First-principles data

compound, case, method, remark, ¹³⁷Ba nuclear quadrupole coupling constant [MHz], integrated spin magnetization in the atom's Voronoi volume [electrons]
m-hafnia, "Ba atom occupying a Hf lattice site, charge -1, spin 1/2, about C1 symmetry, nucleus: Ba with 8 O at 2.38 to 3.27 Å, part of the defect, 4.43 Å from the atom with the most spin", DD-PBE0 on HSE06 geometries, this charge is never the stable one, -118, 0.023